Crystal, Space group, Case, Functional, Remark, Result
Ba4Sr2Ca3, "C2/m, No. 12", -, DFT-HSE06, -, density of states within about 0.2 eV of the Fermi level 1.318 states/eV per atom
YPdAuIn(110) surface, "F-43m, No. 216", slab thickness = 9.6 Å, DFT-r2SCAN, -, density of states within about 0.2 eV of the Fermi level 0.575 states/eV per atom
Hf2Co2In, -, "(100)-oriented film, about 7 Å thick, orientation given in the ordered crystal's axes, with nickel in place of the outermost cobalt", DFT-HSE06, -, density of states within about 0.2 eV of the Fermi level 0.616 states/eV per atom
Sn2GeSi(10-10) surface, "P-3m1, No. 164", "14.6 Å slab, dangling bonds saturated with H", r2SCAN+SOC, -, density of states within about 0.2 eV of the Fermi level 0.040 states/eV per atom
HfAu4Ga, -, "(100) film, about 7 Å thick ({110} on the underlying tetragonal axes)", BEEF-vdW, doubtful, density of states within about 0.2 eV of the Fermi level 0.453 states/eV per atom
MoNi2(10-10) surface, "P6/mmm, No. 191", slab thickness = 10.5 Å, GAM, -, density of states within about 0.2 eV of the Fermi level 1.182 states/eV per atom
Ti2NbC, -, "(100)-oriented film, about 10 Å thick, orientation given in the ordered crystal's axes, with hafnium in place of the outermost titanium", DFT-r2SCAN, -, density of states within about 0.2 eV of the Fermi level 0.880 states/eV per atom
Sc3FeIn3Ge2, "P-62m, No. 189", -, DFT (LDA), -, density of states within about 0.2 eV of the Fermi level 0.428 states/eV per atom
HgBi2(10-10) surface, "P-3m1, No. 164", slab thickness = 7.8 Å, DFT-r2SCAN, doubtful, density of states within about 0.2 eV of the Fermi level 0.475 states/eV per atom
Ba3Mg2, "P4/mmm, No. 123", -, HSE03, -, density of states within about 0.2 eV of the Fermi level 0.913 states/eV per atom
LaAgCu(100) surface, "C2/m, No. 12", slab thickness = 8.1 Å, DFT-PBEsol, -, density of states within about 0.2 eV of the Fermi level 0.882 states/eV per atom
V2In(110) surface, "I4/mmm, No. 139", slab thickness = 11.2 Å, DFT-HSE06, -, density of states within about 0.2 eV of the Fermi level 0.533 states/eV per atom
CuFeSb, -, "(11-20)-oriented film, t ≈ 8 Å, outermost Cu atoms replaced with Pd", DFT-HSE06, -, density of states within about 0.2 eV of the Fermi level 0.304 states/eV per atom; spin polarisation near the Fermi level 28.78 %; largest spin moment on one atom 3.249 μB
Y3RhGa3Sn2, -, "(10-10)-oriented film, about 12 Å thick, orientation given in the ordered crystal's axes, with lead in place of the outermost tin", DFT-HSE06, -, density of states within about 0.2 eV of the Fermi level 0.432 states/eV per atom
MnAl2Ge, "Cmcm, No. 63", -, DFT (LDA), -, density of states within about 0.2 eV of the Fermi level 0.534 states/eV per atom; largest spin moment on one atom 0.000 μB; spin polarisation near the Fermi level -42.65 %
AgCuZn2(100) surface, "I-4m2, No. 119", slab thickness = 9.3 Å, r2SCAN+SOC, doubtful, density of states within about 0.2 eV of the Fermi level 0.311 states/eV per atom
Au8Ge, I4/mmm, "(110) surface, 18.5 Å film", DFT-HSE06, -, density of states within about 0.2 eV of the Fermi level 0.284 states/eV per atom
In2PSb(10-10) surface, "P-3m1, No. 164", slab thickness = 3.4 Å, TM, doubtful, density of states within about 0.2 eV of the Fermi level 0.357 states/eV per atom
MnFe, "P-3m1, No. 164", -, DFT-r2SCAN, -, density of states within about 0.2 eV of the Fermi level 1.137 states/eV per atom; mean Fermi velocity 3.190 10⁵ m/s
Hf6ZrTi2(10-10) surface, "P6/mmm, No. 191", slab thickness = 12.6 Å, DFT-HSE06, -, density of states within about 0.2 eV of the Fermi level 0.710 states/eV per atom
V7Co(100) surface, "I4/mmm, No. 139", slab thickness = 6.2 Å, DFT-r2SCAN, -, density of states within about 0.2 eV of the Fermi level 1.286 states/eV per atom
La2NiCuO6, "R-3, No. 148", -, DFT-PBEsol, -, density of states within about 0.2 eV of the Fermi level 0.355 states/eV per atom; shear modulus (Hill average) 53.71 GPa; Young's modulus (Hill average) 146.7 GPa; elastic constant C11 238.5 GPa; elastic constant C12 157.2 GPa; elastic constant C13 136.2 GPa
ScPd6Ga2, "C2/m, No. 12", -, HISS, -, density of states within about 0.2 eV of the Fermi level 0.294 states/eV per atom
W6Ag(110) surface, "C2/m, No. 12", slab thickness = 8.1 Å, r2SCAN+rVV10, -, density of states within about 0.2 eV of the Fermi level 0.779 states/eV per atom
MgTiAu4, "Cmmm, No. 65", -, MS-PBEl, -, density of states within about 0.2 eV of the Fermi level 0.339 states/eV per atom
MgSc2B6, -, "(10-10) film, about 14 Å thick ({11-20} on the underlying hexagonal axes), with Y for the outermost Sc", vdW-DF2, -, density of states within about 0.2 eV of the Fermi level 0.246 states/eV per atom
ScZnIn(10-10) surface, "P-62m, No. 189", slab thickness = 6.6 Å, DFT-HSE06, -, density of states within about 0.2 eV of the Fermi level 0.620 states/eV per atom
Hf3Zr3AuSb2, "P-62m, No. 189", -, DFT-r2SCAN, -, density of states within about 0.2 eV of the Fermi level 0.544 states/eV per atom
Pd4Ni, -, "(001)-oriented film, ~9 Å thick ({100} of the parent cubic lattice), outermost Pd replaced by Au", DFT (LDA), -, density of states within about 0.2 eV of the Fermi level 1.057 states/eV per atom; spin polarisation near the Fermi level -58.54 %; largest spin moment on one atom 0.758 μB
Sr2CaAu(010) surface, "Pnma, No. 62", slab thickness = 10.3 Å, v2-sregTM, -, density of states within about 0.2 eV of the Fermi level 0.947 states/eV per atom
VCuAl, -, "(001)-oriented film, t ≈ 8 Å, outermost Cu atoms replaced with Au", optB86b-vdW, -, density of states within about 0.2 eV of the Fermi level 0.721 states/eV per atom
Fr3Bi, -, "(110)-oriented film, t ≈ 10 Å, outermost Fr atoms replaced with Na", DFT-HSE06, doubtful, density of states within about 0.2 eV of the Fermi level 0.483 states/eV per atom